When the reaction MoF6 → MoF5* + F* (opening one of the surface's Si-N bonds) on β-Si3N4(0001) surface terminated with 6.0 OH nm⁻² and 6.0 NH nm⁻² (1.50 nm² supercell) is calculated with optB88-vdW//r²SCAN+rVV10 (remark: r2SCAN+rVV10 missed its lab check on barriers; a lower path may exist; other bonds change too; the slab has a lower form), the transition-state energy (relative to the separated reactants) is 2.14 eV.

We ran PBEsol on aluminum at the (11-22)[1-100] symmetric tilt grain boundary in hcp ruthenium (solute concentration at the boundary of 1 atom/0.95 nm²) (remark: only its sign in r2SCAN was checked against measurements) and found that its Rice-Wang change in the work of separation per solute atom (negative if embrittling) (solute at its most stable site on either fracture surface) is -0.98 eV.

When the reaction Mo((CH3)3CN)2(N(CH3)2)2(NH3)* → Mo((CH3)3CN)2(N(CH3)2)(NH3)* + N(CH3)2* on Mo/N-terminated β-Mo2N(001) is calculated with rev-vdW-DF2 (remark: this method missed its lab check; the program warned about an electronic state), the activation barrier from the adsorbed reactant is 0.79 eV.

We ran PBEsol on the band of the Si-O stretch of O bonded to Ru and Si (mixed with the motion of the slab's own bonds; one mode per cell) at the reacting site after the step O-H* + RuCp2 → O-Ru(C5H5)* + CpH on low-cristobalite SiO2(101) (single-silanol coverage: 4.9 nm⁻²) (cell area 1.6 nm²) (remark: not checked against measurements; the product may have lower forms) and found that its infrared intensity (per cell, field normal to the surface) is 160 km/mol.

When a surface Si atom (bonded to 3 Si, and to O of the adsorbate; 0.5 Å below the adsorbate-free surface's top heavy atom; one of 2 alike) beside intact adsorbed Ti(OMe)4 on clean Si(100)-p(2×2) surface with asymmetric dimers (coverage 0.85 × 10¹⁴ cm⁻²) is calculated with PBEsol ΔSCF on r²SCAN+rVV10 geometries (remark: its lab check passed, but had no case like this), the core-level Si 2p3/2 binding energy (from the vacuum level of the adsorbate-free surface, calibrated to one measured line) is 105.08 eV and the core-level Si 2p3/2 binding-energy shift (relative to the substrate's own line) is 0.74 eV.

When the ligand transfer F* + Hacac → acac* + HF, which hands acac to a top Sc atom (originally bonded to 5 F) on ScF3(100) at its fivefold site (1.62 nm² cell) is calculated with HSE06-D3(BJ)//r²SCAN+rVV10 (remark: not checked against measurements), the adsorption energy before reaction (negative if bound) is -1.81 eV, the reaction energy (from the separated reactants to the separated products) is -0.92 eV, the reaction energy (from the separated reactants to the adsorbed products, before desorption) is -1.75 eV and the desorption energy of the gaseous product is 0.83 eV.

When substitutional sodium on the magnesium site in magnesium aluminate spinel (at the chemical-potential limit giving the lowest formation energy, Δμ(Na) = -2.44 eV, Δμ(Mg) = -5.14 eV (elemental references)) is calculated with r²SCAN with HSE06 band edges + a polaron self-interaction correction (remark: not checked against measurements), the formation energy with Fermi level at valence band top (charge 0) is 2.20 eV.

When the isolated neutral Ag–Cd diatomic system (Φ = V/VC, with VC the bare-nucleus Coulomb repulsion, lowest electronic state found) is calculated with scalar-relativistic r²SCAN (remark: not checked against measurements), the screening function (2.4 Å apart) is -2.8e-05 and the screening function (2.6 Å apart) is -4.73e-05.

We ran rev-vdW-DF2 on SiCl4 on the Si-terminated tetragonal MoSi2(112) surface at an initial N coverage of 7.3 atoms/nm² (surface cell area 1.24 nm²) (remark: the surface itself rearranges; the layer has a lower arrangement that the search missed; may include a further rebuilding of the surface) and found that its net Bader charge on the adsorbate is -0.01 e, its work function change on adsorption is -0.05 eV and its highest harmonic wavenumber of the adsorbate is 587 cm-1.

When a Ga atom (neighbours O at 1.80, 1.82 and 1.86 Å; nearest metal Zn at 2.97 Å; 1.78 Å from the defect) at an O vacancy (charge +1; the missing O was bonded to 2 Ga and 1 Zn; nearest metals Ga at 1.7 Å, Ga at 1.8 Å, Zn at 2.2 Å, Zn at 3.0 Å and Ga at 3.0 Å) in a-GaZnO (Ga:Zn = 2:1) is calculated with HSE06 on r²SCAN geometries (remark: a learned potential made the glass; this form is never the stable one in HSE06), the net s spin on the atom (in its PAW sphere) is 0.021 electrons, the net p spin on the atom (in its PAW sphere) is 0.033 electrons and the net d spin on the atom (in its PAW sphere) is 0.014 electrons.

We ran r²SCAN+rVV10 on the AlN(10-10) surface carrying 2.2 adsorbed chlorine atoms per nm², with no adsorbates beforehand (0.93 nm² surface cell) and found that its mean Bader charge before the modification (surface N bonded to 1 Cl of the added atoms) is -2.42 e, its mean Bader charge after the modification (surface N bonded to 1 Cl of the added atoms) is -1.60 e, its mean length of the intact back bonds to Al before the modification (surface N bonded to 1 Cl of the added atoms) is 1.804 Å and its mean length of the intact back bonds to Al after the modification (surface N bonded to 1 Cl of the added atoms) is 1.937 Å.

When 2H-MoS2 (P63/mmc) with Re on 12.5% of the Mo sites (2.3×10²¹ cm⁻³) (bulk layered crystal, periodic array of neutral dopants, at the undoped r2SCAN+rVV10 lattice, no spin-orbit coupling) is calculated with r²SCAN on r²SCAN+rVV10 geometries (remark: not checked against measurements; the sampled k-points may miss some valleys), the Fermi level above the conduction band edge (undoped host with as many electrons in jellium) is 0.198 eV.

We ran HSE06 ΔSCF on r²SCAN+rVV10 geometries on a C atom (in C11H24HfN3; bonded to H, 2 C and Hf; one of 5 alike) of reacted HfCp(NMe2)3 (turned into C11H24HfN3 (with H from the slab, on O)) on hydroxylated monoclinic ZrO2(-111), with 4.5 bridging OH per nm² (coverage 0.75 per nm²) (remark: its lab check passed, but had no case like this; other products may be lower) and found that its core-level C 1s binding energy (from the vacuum level of the adsorbate-free surface, calibrated to one measured line) is 289.87 eV.

When a short-circuited Au(111)/Hf0.5Zr0.5O2(001)/Au(111) capacitor with a polar Pca2_1 film (film thickness 8 cation planes, chemically ordered alloy, face-centered cubic gold strained in-plane to match the film, atomically sharp interfaces, single-domain state, P measured from cubic fluorite) is calculated with PBEsol with a finer k-mesh on r²SCAN+rVV10 geometries (remark: the same calculation in HSE06 missed its lab check; an electrode reconstructed), the electron barrier (interface that the polarization points away from) is 2.59 eV, the electron barrier (interface that the polarization points toward) is 2.54 eV, the hole barrier (interface that the polarization points away from) is 1.51 eV and the hole barrier (interface that the polarization points toward) is 1.56 eV.

We ran HSE06 on r²SCAN geometries on a Zn atom (bonded to 4 O; 2.44 Å from the defect) at interstitial H (charge +1; as a hydroxyl; nearest metals Zn at 2.4 Å, In at 2.7 Å, Zn at 2.9 Å, Ga at 3.0 Å and Zn at 3.0 Å) in InGaZnO4 (amorphous, quench rate = 3 K/ps) (remark: such values missed their lab check; a learned potential made the glass; includes a lasting rearrangement of the glass; the sign means little, as η is near 1) and found that its quadrupole coupling C_Q of ⁶⁷Zn is -7.7 MHz.

We ran r²SCAN-D4//ωB97X-D3(BJ) on dissociative ionization of gas-phase GeHFCl by electron impact to give GeHF⁺ + Cl + 2e⁻ (remark: not checked against measurements) and found that its thermochemical threshold energy at 0 K is 12.43 eV.

We ran LAK on r²SCAN geometries on tetragonal SnO2 (P42/mnm) with 6.25% of the Sn atoms replaced by Zr (1.7×10²¹ cm⁻³) (periodic dopants in charge state q = 0, undoped lattice parameters from r2SCAN, w/o SOC) (remark: the same calculation in HSE06 missed its lab check) and found that its calculated change in the band gap on doping (between the host-like band edges) is 0.271 eV.

When HfO2 (Pca2₁) doped with Si at 6.25% of the cation sublattice (film orientation (111), biaxial strain 0%, one Hf30Si2O64 SQS, switching path: uniform, via tetragonal) is calculated with PBEsol (remark: not checked against measurements; the tetragonal structure is distorted), the switching barrier is 33.5 meV per formula unit, the energy of the reversed state relative to the start, with the dopants left in place is 15.5 meV per formula unit and the spontaneous polarization (half the charge switched along c) is 42.5 μC/cm².

When the gas-phase reaction Pd(guan)2 → Pd(guan) + guan (guan: N,N'-diisopropyl-2-dimethylamidoguanidinato) is calculated with PBE0-D3(BJ) (remark: not checked against measurements), the bond dissociation enthalpy at 298 K is 330.5 kJ/mol and the reaction entropy at 298 K and 1 bar is 251 J/(mol K).

When interstitial N at the Σ5 (310)[001] symmetric tilt grain boundary in CsCl-type NiAl (one solute atom per 0.78 nm²) is calculated with PBEsol (remark: not checked against measurements), the segregation energy from an interstitial site in bulk NiAl (negative if bound) (most stable site) is -1.24 eV.

We ran RPBE//rev-vdW-DF2 on the reaction Ta(CH3)3Cl2* → Ta(CH3)2Cl2* + CH3* on N-terminated ε-TaN(10-11) (remark: this method puts whole depositions too far uphill) and found that its reaction energy (each species adsorbed separately) is -1.01 eV.

When H-adsorbed freestanding monolayer MoS2 (coverage of 0.72 × 10¹⁴ cm⁻²) is calculated with r²SCAN+rVV10, the deformation energy of the surface is 0.37 eV, the interaction energy of the deformed adsorbate and surface is -1.13 eV, the nonlocal dispersion term of the adsorption energy is -0.03 eV, the zero-point energy change on adsorption is 0.21 eV and the highest harmonic wavenumber of the adsorbate is 2136 cm-1.

When F on O's site in amorphous In-Ga-Zn oxide (In:Ga:Zn = 5:1:3) (mean over sites, Fermi level at the conduction band minimum, against ½F2 and ½O2) is calculated with HISS (remark: a learned potential made the glass; not checked against measurements; some sites trap no further electrons; some of its traps are shallow in r2SCAN, and may ionise in a larger cell), the formation energy (charge -1) is 0.74 eV.

When the gas-phase dissociation TaF5(NMe3)⁺ (in loosely held pieces) → TaF5 + NMe3⁺ is calculated with ωB97M-V//ωB97X-D3(BJ) (remark: not checked against measurements), the dissociation energy at 0 K is 0.30 eV.